DFT results

alpha-SnSe (Pnma) by r2SCAN => computed Kane energy at the minimum direct band gap 2.99 eV